PBEsol+D3 gives AgInGeTe2S2 in C2 a V/N of 27.1 Å3/atom.